DFT results

Task: estimate the LAK on r²SCAN geometries result for an In atom (bonded to 5 O; 2.97 Å from the defect) at an O vacancy holding two H (charge 0; as two H on metals; the missing O was bonded to 4 In and 1 Zn; nearest metals Zn at 1.7 Å, In at 2.4 Å, In at 2.6 Å, In at 2.7 Å and In at 2.7 Å) in amorphous In-Zn oxide (In:Zn = 5:1) (remark: such values missed their lab check, which had only other elements; a learned potential made the glass).
Answer: ¹¹⁵In C_Q -273 MHz

Task: estimate the rev-vdW-DF2 result for an ordered monolayer of the alkene C10H20 (Si-H* + R-CH=CH2 → Si-CH2CH2R*, R = octyl) on H/Si(111) (1 ML, on-top sites) (3.91 molecules per nm², 2 per cell) (remark: this kind of calculation missed its lab check; such tilts were far too large).
Answer: average tail tilt angle from the surface normal 49 deg

Q: What does ωB97M-V/SMD//B3LYP-D4 with 12 explicit outer waters give for the complex formation step C6H5N3 + [Fe(H2O)6]³⁺ ⇌ [Fe(C6H5N3)(H2O)5]³⁺ + H2O in aqueous medium (ligand, in any protonation state: benzotriazole) (remark: this method missed its lab check; the method's mean absolute error on like measurements is 1.8 log units)?
A: The log10 of the complex formation constant at 25 °C is 0.1 and the standard free energy of reaction (ΔG°_r, 25 °C) is -0.3 kJ mol⁻¹.

Q: What does CCSD(T)//ωB97X-D3(BJ) give for the gas-phase dissociative ionization e⁻ + GeMe(OH)2 → GeMe(OH) + OH⁺ + 2 e⁻ (remark: not checked against measurements)?
A: The 0 K thermochemical limit for the reaction is 15.67 eV.

Task: estimate the rev-vdW-DF2 result for CH2C(C)CH2 adsorbed on the Si-terminated (112) surface of tetragonal MoSi2.
Answer: net QTAIM charge on the adsorbate -2.18 e, adsorption-induced work function shift Δφ for a surface area of 1.24 nm² per adsorbate -0.16 eV and top harmonic vibrational frequency of the adsorbed species 3126 cm^-1

Task: estimate the DD-RSH-CAM result for interstitial Ti in CuAu-ordered GaAlAs2 in P-4m2 (an ordered alloy) (remark: a lower state may be missing; this method missed its lab check).
Answer: most positive thermodynamically stable charge state 2 e and q_min (lowest stable charge state) 0.00 e

Q: What does r2SCAN meta-GGA give for an O atom (neighbours Ga at 1.85 Å (which has 3 O), Ga at 1.91 Å (4 O), In at 2.40 Å (5 O); 2.74 Å from the defect) at an O vacancy holding one H (charge 0; as H on metal; the missing O was bonded to 2 Ga and 1 Zn; nearest metals Ga at 1.7 Å, Ga at 1.8 Å, Zn at 3.1 Å, Zn at 3.4 Å and In at 3.8 Å) in low-density amorphous InGaZnO4 (5.24 g/cm³) (remark: not checked against measurements; a learned potential made the glass; this form is never the stable one in HSE06)?
A: The ¹⁷O isotropic hyperfine coupling constant is -47.5 MHz, the ¹⁷O HFC tensor principal value of least magnitude is -34.1 MHz, the ¹⁷O HFC tensor principal value of intermediate magnitude is -34.2 MHz and the ¹⁷O hyperfine coupling Azz (largest-magnitude principal value) is -74.0 MHz.

Q: What does RPBE//r²SCAN+rVV10 give for the reaction Be (adatom) + Al (top layer) → Be (top layer) + Al (adatom) (an adatom's exchange into the top layer) on bare AlN(11-20) surface (1.07 nm² cell) (remark: not checked against measurements)?
A: The reaction energy, E(products) − E(reactants) is -0.65 eV.

Task: estimate the ωB97M-V//ωB97X-D3(BJ) result for the gas-phase reaction MoOCl4 + Si(CH3)(OSiH3)3 → MoO(CH3)Cl3 + SiCl(OSiH3)3 (second reactant: a molecular model of a methyl; surface modeled: a low-k organosilicate) (remark: not checked against measurements).
Answer: heat of reaction ΔH at 298 K -11.1 kJ mol⁻¹, Gibbs free energy of the products relative to the reactants at 100 °C and 1 bar -23.6 kJ mol⁻¹, Gibbs free energy of the products relative to the reactants at 200 °C and 1 bar -26.3 kJ mol⁻¹, Gibbs free energy of the products relative to the reactants at 300 °C and 1 bar -28.8 kJ mol⁻¹ and Gibbs free energy of the products relative to the reactants at 400 °C and 1 bar -31.1 kJ mol⁻¹

Q: What does ωB97M-V//ωB97X-D3(BJ) give for gaseous Si(SiMe3)F3 (name: trifluoro(trimethylsilyl)silane)?
A: The vertical ionisation energy (VIE) is 10.51 eV and the adiabatic ionization energy is 9.46 eV.

Q: What does r2SCAN meta-GGA give for Si_Cu at the unstable stacking fault along the 1/6[11-2] slip path on (111) in cubic copper in #225 (remark: not checked against measurements)?
A: The ΔE_seg (site adjacent to the fault plane, nearest position, negative = segregation favored) is -0.062 eV and the change in fault energy per 1% of sites, estimated for a dilute random solid solution is -4.8 mJ/m².

Task: estimate the transition-state theory on PBE0-D3(BJ) result for the gas-phase reaction Mo(O)HCl2 → MoOCl + HCl (remark: not checked against measurements; the saddle lies below the separated products; the products need a change of spin).
Answer: log10 of the first-order rate coefficient at the high-pressure limit, in s⁻¹, at 200 °C -11.1, log10 of the first-order rate coefficient at the high-pressure limit, in s⁻¹, at 300 °C -6.7 and log10 of the first-order rate coefficient at the high-pressure limit, in s⁻¹, at 400 °C -3.7

Q: What does scalar-relativistic ωB97M-V give for an isolated neutral O–As atom pair (lowest electronic state found, head-on collision, by centre-of-mass energy) (remark: not checked against measurements)?
A: The minimum internuclear distance at a collision energy of 1 eV is 1.274 Å, the minimum internuclear distance at a collision energy of 3 eV is 1.238 Å, the minimum internuclear distance at a collision energy of 10 eV is 1.150 Å, the minimum internuclear distance at a collision energy of 30 eV is 1.016 Å, the minimum internuclear distance at a collision energy of 100 eV is 0.818 Å and the minimum internuclear distance at a collision energy of 300 eV is 0.603 Å.

Task: estimate the PBEsol ΔSCF on HSE06 geometries result for a Si atom (bonded to 3 O at 1.57 to 1.63 Å and 1 F at 1.63 Å; bonded to the added F; 0.1 Å into the amorphous Al2O3 from the interface) at an O vacancy with added F (charge +1; 0.3 Å into the amorphous Al2O3 from the interface) in a stack of Al2O3 on SiO2 (both amorphous) (remark: atoms' shifts narrowly missed their lab check; one small model of the interface; includes a wider rearrangement of the stack; the frozen core made Si's shifts 12% too large in test molecules; includes this model's interface dipole).
Answer: ΔEB(Si 2p) referenced to the average line position inside the a-SiO2 layer without the defect 1.15 eV, Si 2p ΔBE (initial-state part, ref. mean BE inside a-SiO2 without the defect) 1.25 eV and final-state shift ΔEFS(Si 2p) vs. the mean line inside a-SiO2 without the defect -0.10 eV

Q: What does r²SCAN+rVV10 give for a Cr atom (in C5CrO5; bonded to 5 C and O) of reacted Cr(CO)6 (split into C5CrO5 (on Al and Ni) and CO (on Ni)) on bare, unpassivated (110) NiAl (coverage 1.08 per nm²) (remark: other products may be lower)?
A: The shortest Cr-C bond distance is 1.82 Å, the longest Cr-C bond distance is 2.12 Å, the r(Cr-O) is 2.22 Å and the z coordinate relative to the highest non-hydrogen atom of the slab without adsorbate is 2.3 Å.

Task: estimate the r²SCAN with a full core hole result for an O atom (neighbours Ga at 1.84 Å (which has 4 O), In at 2.08 Å (5 O), In at 2.16 Å (6 O)) in amorphous indium gallium zinc oxide with an atomic ratio of In:Ga:Zn = 3:1:1 (defect-free, quenched sample 4, 1 eV broadening, energy scale calibrated to ZnO's measured peak) (remark: not checked against measurements; a learned potential made the glass).
Answer: peak absorption cross section at the oxygen K edge (1st peak out of 2) 0.94 Mb and absolute height of the 2nd of 2 peaks in the oxygen K-edge absorption spectrum 0.78 Mb

Q: What does DFT-LDA give for GaN in the flat-layer P6_3/mmc-type hexagonal structure (planarity imposed), 33.3% of cation sites occupied by In (clamped to the wurtzite phase's (0001) plane at +1% biaxial strain, one quasi-random Ga32In16N48 cell) (remark: not checked against measurements)?
A: The unit-cell dimension a is 3.301 Å and the lattice constant c is 5.116 Å.

Task: estimate the one-shot HSE06 on r²SCAN+rVV10 orbitals and geometries result for a free-standing (100) film of 6 cation layers cut from antipolar orthorhombic (Pbca) ZrO2 (indexed on a 10.1 × 5.3 × 5.1 Å cell, with 1 × (O added as a peroxide) on each face per 27 Å² cell) (remark: not checked against measurements; the k-mesh can miss a band edge).
Answer: mean ionization potential (IP) of the top and bottom surfaces 8.05 eV, average electron affinity (EA) of the top and bottom surfaces 2.96 eV and calculated band-gap energy (counting any surface states) 5.09 eV

Task: estimate the optB88-vdW//rev-vdW-DF2 result for the reaction Rh(acac)2* → Rh(acac)* + acac* on Al/Rh-terminated RhAl(110) (acac: acetylacetonate) (remark: this method puts whole depositions too far uphill).
Answer: reaction energy for separately adsorbed reactants and products -0.53 eV

Task: estimate the r²SCAN+rVV10//rev-vdW-DF2 result for the reaction Ta((CH3)3CN)(N(CH3)2)2N* → Ta((CH3)3CN)(N(CH3)2)N* + N(CH3)2* on N-terminated ε-TaN(10-11) (remark: this method puts whole depositions too far uphill).
Answer: reaction energy for separately adsorbed reactants and products -1.02 eV

Q: What does r²SCAN ΔSCF on r²SCAN+rVV10 geometries give for a C atom (bonded to 3 H and B; C-B 1.61 Å; one of 2 alike) of intact adsorbed BMe3 on Ru(0001), with a quarter layer of O in hcp hollows (2×2) (coverage 0.99 per nm²) (remark: not checked against measurements)?
A: The core-level C 1s binding-energy shift (relative to C bonded to 3 H and B in gaseous BMe3, after adding the adsorbate-free surface's work function) is -2.20 eV, the initial-state part of the C 1s shift (relative to C bonded to 3 H and B in gaseous BMe3, after adding the adsorbate-free surface's work function) is -0.11 eV and the final-state (screening) part of the C 1s shift (relative to C bonded to 3 H and B in gaseous BMe3, after adding the adsorbate-free surface's work function) is -2.09 eV.

Q: What does r2SCAN meta-GGA give for a freestanding (110) thin film (t = 0.72 nm) of cubic scandium trialuminide in #221 (5 atomic layers, both faces Al-terminated, with 4.2 N atoms/nm² adsorbed in an ordered layer on the top face, 300 K, current along [001], by projection on atomic spheres)?
A: The fraction of the ballistic conductance carried by the adsorbed N atoms is 6.2 %, the layer-resolved ballistic conductance fraction (layer 1 from the top, Al plane) is 7.9 %, the layer-resolved ballistic conductance fraction (layer 2 from the top, mixed Al–Sc plane) is 25.9 %, the layer-resolved ballistic conductance fraction (layer 3 from the top, Al plane) is 7.7 %, the layer-resolved ballistic conductance fraction (layer 4 from the top, mixed Al–Sc plane) is 40.4 % and the layer-resolved ballistic conductance fraction (layer 5 from the top, Al plane) is 11.9 %.

Q: What does HSE06 hybrid DFT give for platinum at the titanium position in anatase titanium(IV) oxide (remark: not converged with the cell's size; spin-orbit coupling matters here, and is left out; less sure for a partly filled d or f shell; a charge may not be stable; the carriers may be the host's own; the host's gap is unsure)?
A: The transition level ε(3+/4+) measured from the VBM is 0.57 eV and the transition level ε(3+/4+) measured down from the CBM is 3.11 eV.

Q: What does DFT (PBEsol) give for randomly placed Ni vacancies in Ni2Si in Pnma (6.2 per 100 lattice sites, or 9% of the Ni sites)?
A: The minimum Si–Si nearest-neighbor distance is 2.76 Å, the closest Si···Ni contact is 2.21 Å and the minimum Ni–Ni nearest-neighbor distance is 2.42 Å.